* wurtzite ZnO containing 33.3 at.% beryllium relative to total cations, stress-free, Zn32Be16O48 SQS supercell, one configuration: DFT-LDA (remark: not checked against measurements) stiffened longitudinal acoustic velocity along c 7.39 km s⁻¹
* hydroxylated α-Al2O3(0001), with 15.3 bridging OH per nm², Ta atom (in Cl4Ta; bonded to 4 Cl, and to 3 O of the surface) of the adsorbed product of the step O-H* + TaCl5 → O-TaCl4* + HCl, coverage 0.73 per nm²: HSE06 ΔSCF on r2SCAN+rVV10 geometries (remark: not checked against measurements; the product may have lower forms; less sure for a transition metal in a compound) Ta 4f7/2 core-level shift with respect to Ta bound to 5 Cl atoms in gaseous TaCl5 -2.95 eV
* borophosphosilicate glass (BPSG) with 3 B and 2 P atoms per 14 Si atoms (Si28B6P4O75 cell), reaction P-O + NH3 → P-NH2 + H-O of one molecule with one P-O bond, for cleavage of one typical 1.56 Å bond between the P under attack (bound to 4 O) and the departing O (bound to 1 P and 1 Si, bond angle 151°): transition-state theory on r2SCAN+rVV10 (remark: not checked against measurements; the glass is a bond-switching model; the highest of 2 saddles; the H passes by way of another atom; a higher saddle may lie on the way; no tunnelling or back reaction) common logarithm of the preexponential factor A in s⁻¹ (T = 25 °C, zero-point contribution included) 11.9, intrinsic rate constant at 400 °C with the molecule in place at the bond (log10 of the value in s⁻¹) -3.2, log₁₀ k_eff (effective rate per bond in s⁻¹, equilibrium with 1 bar gas, 400 °C) -6.7, common logarithm of the preexponential factor A in s⁻¹ (T = 400 °C, zero-point contribution included) 11.0, intrinsic rate constant at 900 °C with the molecule in place at the bond (log10 of the value in s⁻¹) 2.6, log₁₀ k_eff (effective rate per bond in s⁻¹, equilibrium with 1 bar gas, 900 °C) -1.6
* crystalline silicon (Fd-3m) doped to 1.5×10²¹ cm⁻³ with substitutional gallium (3.12 atomic percent), periodically doped with neutral impurities, r2SCAN cell parameters from before doping, excluding SOC: r²SCAN (remark: not checked against measurements) number of free holes per dopant atom 1
* the aqueous cleavage of the Si-N bond of Si(CH3)2(NH2)-NHSiH3 (a cluster model of SiCN) by F⁻, 3 further explicit waters, etchant at 1 mol/L, associative path: ωB97M-V/C-PCM//B3LYP-D4 (remark: this method missed its lab check; the change with temperature is unreliable; ωB97M-V's Si-N barriers are far below those from measured etch rates) log₁₀(k_TST/s⁻¹) per bond (80 °C, [etchant] = 1 M) -3.6
* Rh(111) (clean surface), Si atom (bonded to 3 Cl and Si; one of 2 alike) of intact adsorbed Si2Cl6, θ = 1.01 nm⁻²: r2SCAN ΔSCF on r2SCAN+rVV10 geometries (remark: not checked against measurements; at best metastable, as a reacted form is lower) binding-energy shift ΔEB of the Si 2p3/2 level from that of Si bound to 3 Cl and one Si in gaseous Si2Cl6 after addition of the adsorbate-free surface's work function φ -1.64 eV, ΔBE_initial(Si 2p3/2) vs Si bonded to 3 Cl and Si in gas-phase Si2Cl6 (adsorbate-free surface WF added) 1.07 eV, final-state term of the Si 2p3/2 CLS (ref. Si bound to 3 Cl and Si in Si2Cl6 gas, adsorbate-free surface WF added) -2.71 eV
* gaseous Zr(acac)3(OiPr), from the crystal with space group Pna21, 4 formula units per primitive cell: rev-vdW-DF2 total dipole moment 2.50 D, mean r(Zr–O) 2.158 Å
* amorphous InGaZnO4 quenched at 270 K/ps, Zn atom (bonded to 5 O at 1.92 to 2.13 Å), quenched structure 3, no defects: r2SCAN with semicore states (remark: such values missed their lab check; a learned potential made the glass) ⁶⁷Zn C_Q -24.8 MHz
* gaseous SnCl2I2, name: dichlorodiiodotin: ωB97M-V//ωB97X-D3(BJ) proportion of I 5p character in the vertically ionised molecular orbital 98 %, rms radius of the hole orbital for vertical ionization 2.2 Å
* bare Ru(0001) slab, reaction Ru(tmm)(CO)3 → Ru(tmm)(CO)3* (between the inhibitors; Ru(tmm)(CO)3 = tricarbonyl(trimethylenemethane)ruthenium) at a full inhibitor layer of pivalic acid (bound by tBuCOOH → C5H9O2* + ½ H2; 3.8 per nm²), less one molecule per cell,, lateral cell area: 1.57 nm²: optB88-vdW//r2SCAN+rVV10 (remark: not checked against measurements; the inhibitors move aside, over an unknown barrier; the top may be a constrained point on the way into the layer) apparent activation energy relative to the separated reactants -0.03 eV, activation energy from the adsorbed state 0.67 eV
* surface reaction MoO2Cl_ads → MoO2_ads + Cl_ads on single-crystal Mo(321): optB88-vdW//rev-vdW-DF2 (remark: the same calculation in rev-vdW-DF2 missed its lab check) activation energy (Ea) relative to the adsorbed reactant state 0.20 eV
* amorphous indium gallium zinc oxide with an atomic ratio of In:Ga:Zn = 2:1:1, In atom (bonded to 5 O at 2.00 to 2.56 Å), quenched structure 1, no defects: r²SCAN (remark: such values missed their lab check, which had only other elements; a learned potential made the glass) indium-115 quadrupolar coupling C_Q -156 MHz, asymmetry parameter η of the electric field gradient tensor 0.86
* GaAs (F-43m) with Sn on 3.7% of the Ga sites (8.1×10²⁰ cm⁻³), periodic array of neutral dopants, at the undoped r2SCAN lattice, no spin-orbit coupling: TASK on r2SCAN geometries (remark: not checked against measurements) number of conduction-band electrons per donor 1
* gas-phase reaction MoF6 + SiH3NHSiH3 → Mo(N(SiH3)2)F5 + HF, second reactant: a molecular model of an imide bridge; surface modeled: silicon nitride: PW6B95-D3(BJ)//ωB97X-D3(BJ) (remark: not checked against measurements) heat of reaction ΔH at 298 K 15.8 kJ mol⁻¹
* CH3CHCHC(CH3)O on Al/Ir-terminated IrAl(110): rev-vdW-DF2 (remark: this method missed its lab check) binding energy to the surface (negative if bound) -1.92 eV, formation energy referenced to gas-phase CH4, H2O and H2 3.48 eV
* formation of [Sn(C2O4)(OH)4]²⁻ and 2 H2O from [Sn(OH)6]²⁻ and C2H2O4 in aqueous solution, ligand, in any protonation state: oxalate: ωB97M-V/C-PCM//B3LYP-D4 with no outer waters (remark: not checked against measurements, and ωB97M-V/SMD's mean absolute error on binding constants is 8.1 log units) log10(Keq) at T = 25 °C 26.8
* a-SiO2 slab carrying 1.4 free OH per nm² of surface, etch step (*O)3SiF + HCl(g) → (*O)2SiClF + *OH (HCl breaking the Si-O back bond), attack on the 1.65 Å bond of the Si with pre-reaction bonds to F (1.58 Å) and O (1.63, 1.63, 1.65 Å), in a cell of 1.45 nm²: rev-vdW-DF2//r2SCAN+rVV10 (remark: not checked against measurements; one patch of a glass that a learned potential made; one site of one small amorphous model; the surface is metastable, as it has a lower form) ΔE_ads prior to reaction (< 0 when bound) -0.45 eV
* elementary step MoO2(NH3)* → MoO2* + NH3* on the Mo/N termination of β-Mo2N(001): harmonic transition-state theory on RPBE//rev-vdW-DF2 (remark: the program warned about an electronic state) log10 kb (s⁻¹ per site, unit coverages) at 300 °C 7.3
* titanium disilicide (Fddd), C54 structure, axes b < a < c, in compression along [001], other stresses relaxed: RPBE compressive Cauchy stress at a compressive strain of 12% 59.0 GPa, compressive Cauchy stress at a compressive strain of 14% 69.2 GPa
* gaseous W(CO)5(NH3): PBE0-D3(BJ) shortest W-C distance, centre to ligand 1.971 Å, longest center-to-ligand W-C distance 2.035 Å, coordination bond length W-N, central atom to ligand 2.329 Å, intrinsic atomic orbital charge on the central W 0.23 e, net Bader charge on the W center 1.54 e
* layered hexagonal (held flat) Al0.75Sc0.25N with Ga on 16.7% of the cation sites, clamped to the wurtzite phase's (0001) plane at -3% biaxial strain, one quasi-random Al28Sc12Ga8N48 cell: DFT-LDA (remark: not checked against measurements) lattice parameter a 3.111 Å, c lattice parameter 4.689 Å
* cyclo[CH2CH2CH2CHCH2CH2CHCH] adsorbed on Cu(111): optB88-vdW//rev-vdW-DF2 (remark: the same calculation in rev-vdW-DF2 missed its lab check) energy of formation from CH4(g) and H2(g) 7.24 eV
* polar o-HfO2 with 6.25% of the cations replaced by Gd and 1.56% of the O sites left vacant as compensation, no applied stress, random alloy modelled by one Hf30Gd2O63 SQS, single-domain, axis convention: 1 the longest axis, 3 parallel to P on the fluorite-referenced branch: GGA-PBEsol (remark: not checked against measurements) C44 85 GPa, C55 80 GPa, C66 117 GPa
* NH2* → NH* + H* on the Al-terminated Al3Ta(110) surface: harmonic transition-state theory on rev-vdW-DF2 (remark: this method missed its lab check on barriers) log10 kf(200 °C) in s⁻¹ -0.4, log10 kf(300 °C) in s⁻¹ 2.0, log10 kf(400 °C) in s⁻¹ 3.7, log10 kb (s⁻¹ per site, unit coverages) at 300 °C 4.0